DFT results

At the LAK level, ThCr2Si2-type ScCo2Si2 (remark: not checked against measurements) shows a specific Sharvin conductance, (001) plane of 0.625 ×10¹⁵ S/m², a specific Sharvin conductance, (100) plane of 0.451 ×10¹⁵ S/m², a specific Sharvin conductance, (110) plane of 0.434 ×10¹⁵ S/m², a specific Sharvin conductance, (101) plane of 0.478 ×10¹⁵ S/m², a specific Sharvin conductance, (111) plane of 0.458 ×10¹⁵ S/m² and a ⟨G/A⟩ in the ballistic limit, averaged over all plane normals of 0.512 ×10¹⁵ S/m².
According to r2SCAN + spin-orbit coupling, La3Tl5 in Cmcm (r2SCAN structure, axes b < a < c) has a specific Sharvin conductance, (111) plane of 0.193 ×10¹⁵ S/m².